{"formula": "PbIn9Ag2", "sg": "P1, triclinic", "case": "intermediate pair", "xc": "HSE06", "DOS within ~0.4 eV of EF [states/eV per atom]": 0.386}